Computed values

At the HSE06 level, KTlS (space group P21/m, No. 11) (remark: doubtful) shows a me* of 0.43 m_e.